Simulation summary

compound & case & method & remark & result \\
\hline
amorphous oxide of In and Ga in the atomic ratio 1:1 & O atom (bonded to 1 In and 2 Ga at 1.89 to 2.10 Å), defect-free, quenched sample 6 & HSE06 on r²SCAN geometries & such values missed their lab check; a learned potential made the glass & NQCC C_Q for ¹⁷O 6.14 MHz \\
amorphous oxide of In and Ga in the atomic ratio 1:5 & O atom (bonded to 3 Ga; 2.69 Å from the defect) at interstitial H (charge -1; as H on metal; nearest metals Ga at 1.6 Å, Ga at 2.3 Å, Ga at 2.4 Å, Ga at 2.9 Å and In at 3.2 Å) & HSE06 on r²SCAN geometries & such values missed their lab check; a learned potential made the glass; usually not the lowest form at this charge & NQCC C_Q for ¹⁷O 6.86 MHz \\
amorphous In-Ga-Zn oxide (In:Ga:Zn = 1:3:6) & O atom (bonded to 1 Ga and 3 Zn; 2.68 Å from the defect) at interstitial H (charge +1; as a hydroxyl; nearest metals Zn at 2.3 Å, Zn at 2.4 Å, Zn at 2.5 Å, Ga at 2.8 Å and Zn at 2.8 Å) & r²SCAN & such values missed their lab check; a learned potential made the glass & NQCC C_Q for ¹⁷O 2.12 MHz; electric field gradient asymmetry parameter 0.76 \\
amorphous In-Ga-Zn-O (In:Ga:Zn = 1:4:1) & O atom (bonded to 3 Ga at 1.81 to 2.12 Å), defect-free, quenched sample 4 & r²SCAN & such values missed their lab check; a learned potential made the glass & NQCC C_Q for ¹⁷O 3.16 MHz; electric field gradient asymmetry parameter 0.65 \\
amorphous oxide of In and Ga in the atomic ratio 1:2 & O atom (bonded to 1 In and 2 Ga at 1.87 to 2.15 Å), defect-free, quenched sample 5 & HSE06 on r²SCAN geometries & such values missed their lab check; a learned potential made the glass & NQCC C_Q for ¹⁷O 5.66 MHz \\
amorphous Ga-Zn oxide (Ga:Zn = 1:5) & O atom (bonded to 1 Ga and 2 Zn; 3.67 Å from the defect) at an O vacancy (charge +2; the missing O was bonded to 2 Ga and 1 Zn; nearest metals Ga at 1.9 Å, Zn at 2.2 Å, Zn at 3.3 Å, Zn at 3.5 Å and Zn at 3.5 Å) & LAK on r²SCAN geometries & such values missed their lab check; a learned potential made the glass; includes a lasting rearrangement of the glass & NQCC C_Q for ¹⁷O 4.88 MHz \\
amorphous oxide of In and Ga in the atomic ratio 2:1 & O atom (bonded to 1 In and 2 Ga; 2.70 Å from the defect) at interstitial H (charge -1; as H on metal; nearest metals Ga at 1.6 Å, In at 2.1 Å, Ga at 3.0 Å, Ga at 3.1 Å and Ga at 3.4 Å) & r²SCAN & such values missed their lab check; a learned potential made the glass; usually not the lowest form at this charge & NQCC C_Q for ¹⁷O 3.96 MHz; electric field gradient asymmetry parameter 0.47 \\
amorphous In-Ga-Zn-O (In:Ga:Zn = 1:1:4) & O atom (bonded to 1 Ga and 2 Zn; 2.91 Å from the defect) at an O vacancy with one H 2.9 Å away (charge -1; as H on metal; the missing O was bonded to 4 Zn; the metals nearest to the vacant site are Zn at 1.1 Å, Zn at 1.6 Å, Zn at 2.2 Å, Zn at 3.2 Å and Zn at 3.3 Å) & LAK on r²SCAN geometries & such values missed their lab check; a learned potential made the glass; metals trap two of the electrons, and in HSE06 such forms are almost never as stable as charge +1; includes a lasting rearrangement of the glass & NQCC C_Q for ¹⁷O -4.51 MHz \\